Computed values

Q: What does r2SCAN give for tetragonal CoRuP in P4/nmm, tetragonal?
A: The net magnetic moment is 0.00 μB per atom.

Q: What does r2SCAN give for orthorhombic ordered CdTa₀.₅Nb₀.₅O₃ in Ima2, orthorhombic?
A: The net magnetic moment is 0.00 μB per atom.

Task: estimate the r2SCAN result for tetragonal FeCoNi₂ in I4/mmm, tetragonal.
Answer: net magnetic moment 1.49 μB per atom

Q: What does r2SCAN give for tetragonal SrBeSbF in P4/nmm, tetragonal?
A: The net magnetic moment is 0.00 μB per atom.

Task: estimate the r2SCAN+rVV10 result for tetragonal BaBe₈As₂P₄ in I4̄m2, tetragonal.
Answer: net magnetic moment 0.00 μB per atom

Q: What does r2SCANh give for tetragonal CaSnSe₂ in I4₁/amd, tetragonal?
A: The net magnetic moment is 0.00 μB per atom.

Task: estimate the r2SCAN result for trigonal Mg₂Al₂O₅ in P3̄m1, trigonal.
Answer: net magnetic moment 0.00 μB per atom

Task: estimate the r2SCAN result for orthorhombic Rh₄Si₃As in Cmc2₁, orthorhombic.
Answer: net magnetic moment 0.00 μB per atom

Task: estimate the r2SCAN result for In4Ga3N7 in P31.
Answer: net magnetic moment 0.00 μB per atom

Q: What does r2SCAN+rVV10 give for MgHgSi2As4 in I-4?
A: The net magnetic moment is 0.00 μB per atom.

Task: estimate the r2SCAN+rVV10 result for orthorhombic YB in Cmcm, orthorhombic.
Answer: net magnetic moment 0.00 μB per atom

Task: estimate the SCAN result for tetragonal Ba₃GaTe₄I in I4/mcm, tetragonal.
Answer: net magnetic moment 0.00 μB per atom

Q: What does optB86b-vdW give for half-Heusler HfRhSb in F-43m?
A: The net magnetic moment is 0.00 μB per atom.

Task: estimate the r2SCAN result for hexagonal Sc₄SiN₃ in P6₃/mmc, hexagonal.
Answer: net magnetic moment 0.00 μB per atom

Q: What does r2SCANh give for orthorhombic CaPbTi₂O₆ in Pmn2₁, orthorhombic?
A: The net magnetic moment is 0.00 μB per atom.

Q: What does r2SCAN give for In4Al3P7 in Imm2?
A: The net magnetic moment is 0.00 μB per atom.

Task: estimate the r2SCAN+rVV10 result for triclinic GaGe₂SbTe₆ in P1, triclinic.
Answer: net magnetic moment 0.00 μB per atom

Q: What does r2SCAN give for tetragonal RbSrFe₄P₄ in P4/mmm, tetragonal?
A: The net magnetic moment is 0.00 μB per atom.

Q: What does HSE06 give for cubic La₃Ga₅O₁₂ in Ia3̄d, cubic?
A: The net magnetic moment is 0.00 μB per atom.

Q: What does r2SCAN+U give for MgV2O4 in I41/a?
A: The net magnetic moment is 0.00 μB per atom.

Task: estimate the PBEsol result for LiSc3Au4 in Im-3m.
Answer: net magnetic moment 0.00 μB per atom

Task: estimate the r2SCAN result for hexagonal ordered Sn₀.₅Ge₀.₂₅Si₀.₂₅ in P6₃mc, hexagonal.
Answer: net magnetic moment 0.00 μB per atom

Q: What does r2SCAN give for tetragonal ordered Mg₀.₅Cd₀.₂₅Zn₀.₂₅S in I4̄2m, tetragonal?
A: The net magnetic moment is 0.00 μB per atom.

Task: estimate the r2SCAN result for Zn2GaSbSe2 in Imm2.
Answer: net magnetic moment 0.00 μB per atom

Task: estimate the r2SCAN+rVV10 result for NaGe3N4 in Aea2.
Answer: net magnetic moment 0.00 μB per atom

Q: What does r2SCAN give for cubic MgZrRhTl in F4̄3m, cubic?
A: The net magnetic moment is 0.00 μB per atom.

Q: What does r2SCAN give for rhombohedral LaAgO₂ in R3̄m, rhombohedral?
A: The net magnetic moment is 0.00 μB per atom.

Task: estimate the r2SCAN result for Tl2Ru2O7 in Fd-3m (remark: the magnetic order is undecided).
Answer: net magnetic moment 0.00 μB per atom

Q: What does r2SCAN give for Pd2AgHg in P4/mmm?
A: The net magnetic moment is 0.00 μB per atom.

Q: What does r2SCAN give for KAu2Tl in Pmma?
A: The net magnetic moment is 0.00 μB per atom.

Q: What does HSE06 give for monoclinic Na₂BiNbO₆ in P2₁/c, monoclinic?
A: The net magnetic moment is 0.00 μB per atom.

Task: estimate the r2SCAN result for Lu2S3 in R-3c.
Answer: net magnetic moment 0.00 μB per atom